Calculated properties

| Formula | Symmetry | Case | Method | Result |
|---|---|---|---|---|
| IrRhMg2O8 | #65 | iridium-193 Mössbauer spectra | r²SCAN | isomer shift against Ir metal (Ir) 1.52 mm/s |
| BaK2O2 | #164 | - | HSE | theoretical band gap 3.76 eV |
| Rb3H2I3 | #2 | - | r²SCAN+rVV10 | energy above hull 42 meV/atom; cohesive energy 2.68 eV/atom; density 3.70 g/cm³; formation energy with spin-orbit coupling -1.231 eV/atom |
| Ga3PdNi4La2 | #115 | - | r²SCAN | quadrupole coupling size (Pd) 20.6 MHz; highest NQR line (Pd) 6.17 MHz |
| Mo2Te3Se | P3m1 | - | r²SCAN+rVV10 | volume 24.3 Å³/atom |
| Pd7Gd3P4 | #12 | - | r²SCAN | bulk modulus 139 GPa |
| FeEu2H6 | #225 | - | r²SCAN | site moments (Eu) 6.72 μB |
| TiMn2Te4 | #12 | - | r²SCAN | electrons per atom (filled shells, Te 5p) 4.7; band centre from the Fermi level (filled shells, Te 5p) -3.19 eV |